When AlMo3Nb3Ta (#146) (-1.5% equibiaxial strain in (11-20)) is calculated with DFT (PBEsol), the volume per atom is 16.2 Å^3/atom.

We ran r2SCAN-L on CuGaBr4 (I-4) (remark: doubtful: it relaxed to a cell whose proportions differ from the given one's by over 8%) and found that its enthalpy of formation is -0.85 eV atom⁻¹.

We ran r2SCAN+rVV10 on Ge2SSe2Sn2Te (#8) and found that its volume per atom is 26.2 Å^3/atom.

We ran HSE06 hybrid DFT on Co5Zr (#216) and found that its volume per atom is 13.4 Å^3/atom.

When C2N4O4Te3 (#15) (+3% [100] uniaxial strain) is calculated with r2SCAN+D3(BJ), the volume per atom is 17.9 Å^3/atom.

When NaO5PTi (#15) is calculated with HSE06 hybrid DFT, the calculated bandgap energy is 4.59 eV.

When CoGaGeSc2 (#12) is calculated with vdW-DF-cx, the density of electronic states g(E) within roughly 0.2 eV on either side of the Fermi level is 0.670 states/eV per atom.

When Pb3Se3SnTe (#38) (-3% equibiaxial strain in (001)) is calculated with DFT (PBEsol), the calculated bandgap energy is 0.00 eV.